Computed values

r2SCAN gives ScNiCuAl (space group F-43m) a plasma energy ħω_p of 5.09 eV, a root-mean-square Fermi velocity of 5.07 ×10⁵ m/s and a λ × ρ0 of 9.87 ×10⁻¹⁶ Ω m². r²SCAN+rVV10 gives TlNaCl₄ (space group I4₁/a) an EFG Vzz (Na) of 0.26 ×10²¹ V/m², a Na quadrupolar asymmetry parameter ηQ of 0.00, an absolute value of eQV_zz/h at the sodium nucleus of 0.651 MHz, a highest-frequency Na NQR line of 0.325 MHz, an EFG Vzz (Tl) of 12.8 ×10²¹ V/m² and a Tl quadrupolar asymmetry parameter ηQ of 0.00. r²SCAN+rVV10 gives GaBi (gallium bismuthide) (space group Cmcm) an electronic density of states N(EF) with SO coupling of 0.47 per eV per atom. r2SCAN gives In₃CuIr₂La₃ (space group P-62m) a CIELAB lightness of 78, a CIELAB a* (+ red, − green) of 4, a colour coordinate b* of 1 and a chroma C* of 4. r²SCAN+rVV10 gives C₅H₁₁GdO₈ (space group P2₁/m) a 5d-projected electron count per Gd site in the occupied bands of 1.1, a DOS-weighted average of E − E_VBM over occupied Gd 5d states of -3.20 eV, a 4f-projected electron count per Gd site in the occupied bands of 7.1, a DOS-weighted average of E − E_VBM over occupied Gd 4f states of -1.93 eV, a 1s-projected electron count per H site in the occupied bands of 0.5 and a DOS-weighted average of E − E_VBM over occupied H 1s states of -4.59 eV. r2SCAN gives Ga₂Co₁₅Ce₂ (space group R-3m) a closest Co–Co contact distance of 2.38 Å, a distance between the nearest cobalt and gallium atoms of 2.53 Å and a distance between the nearest cerium and cobalt atoms of 2.86 Å. r2SCAN gives Sr (space group R-3m) a CIELAB lightness of 83, a CIELAB a* (+ red, − green) of 1, a colour coordinate b* of 0.00 and a chroma C* of 1. HSE06 predicts that CuDyCaTe₃ (space group P2₁/m) (remark: 4f levels left out) has a calculated lowest direct bandgap of 1.05 eV, a calculated band gap in the presence of spin-orbit coupling of 0.93 eV and a calculated minimum vertical band gap in the presence of SOC of 0.95 eV.